[B3LYP-D4/C-PCM with 12 explicit outer waters] water-solvated [SbF(OH)₂(H₂O)] complex, disphenoidal geometry, multiplicity 1: mean bond length from Sb to F = 2.081 Å, mean bond length from Sb to hydroxide = 2.011 Å, mean bond length from Sb to water = 2.451 Å, number of hydrogen bonds donated to the outer waters = 4, number of hydrogen bonds accepted from the outer waters = 4